Formula & Case & Method & Remark & Eea relative to the bulk conduction-band edge (mean of both sides) [eV] \\
\hline
(001)-oriented freestanding β-Ga2O3 (C2/m) film 6 cation layers thick & indexed on a 12.2 × 3.0 × 5.8 Å cell, 2×1 cell, with 1 × (O replaced by 2 Cl) on each face per 37 Å² cell & r2SCAN+rVV10 & not checked against measurements; the k-mesh can miss a band edge & 5.51 \\